•Ga≡N3 defect near the interface of Si₃N₄ on polar-face Al₀.₂₅Ga₀.₇₅N, 0.6 Å into the Al0.25Ga0.75N from interface 1, the metal face, (0001), of Al0.25Ga0.75N against Si3N4, total charge 0, reaction: among the atoms of Ga• + HF, a step that breaks Al-H and N-H and forms H-H; r2SCAN (remark: one path at one site in one model; a more direct path may be much lower; a carrier stays in the bands, so the reacting atoms have another charge; only H's modes are counted; not checked against measurements); zero-point correction to the forward barrier (with hydrogen): -0.119 eV; zero-point correction to the forward barrier (with deuterium): -0.084 eV; zero-point correction to the reverse barrier (with hydrogen): -0.026 eV; zero-point correction to the reverse barrier (with deuterium): -0.019 eV; zero-point correction to the reaction energy (with hydrogen): -0.093 eV; zero-point correction to the reaction energy (with deuterium): -0.066 eV
a-SiO₂/a-InGaZnO₄ stack, Zn atom (bonded to 4 O at 1.86 to 2.17 Å; 4.3 Å from the defect's centre; 1.3 Å into the amorphous InGaZnO4 from the interface) at an O vacancy with added H (charge +3; 1.2 Å into the amorphous InGaZnO4 from the interface) in a stack; HSE06 (remark: one small model of the interface; includes a wider rearrangement of the stack; atoms move off their sites; the passivant doesn't stay bonded at the defect); intrinsic-atomic-orbital (IAO) charge of Zn (ground state): 1.53 e
amorphous In-Ga-Zn oxide (In:Ga:Zn = 2:2:1), In atom (bonded to 6 O; 3.98 Å from the defect) at interstitial H (charge -1; as H on metal; nearest metals Zn at 1.6 Å, In at 2.0 Å, In at 3.3 Å, Ga at 3.4 Å and In at 3.6 Å); HSE06 on r²SCAN geometries (remark: such values missed their lab check, which had only other elements; a learned potential made the glass; usually not the lowest form at this charge; includes a lasting rearrangement of the glass; the sign means little, as η is near 1); quadrupole coupling C_Q of ¹¹⁵In: 156 MHz
amorphous SiO₂ surface bearing 4.1 OH groups per nm², reaction O-H* + MoO2Cl2 → O-MoO2Cl* + HCl at a full inhibitor layer of (diethylamino)trimethylsilane (bound by SiMe3(NEt2) + H* → SiC3H9* + C4H11N; 2.8 per nm²), 1.45 nm² cell, gas at 10 Pa; transition-state theory on rev-vdW-DF2//r²SCAN+rVV10 (remark: not checked against measurements; one patch of a glass that a learned potential made; the slab has a lower form; with estimated vibrations); Arrhenius activation energy of the reaction from the adsorbed state (400 °C): 1.24 eV; log10 of the rate constant of the reaction from the adsorbed state in s⁻¹ (400 °C): 2.2; log10 of the reverse rate constant in s⁻¹ (400 °C): 7.8; log10 of the reaction probability per collision (400 °C): -12.5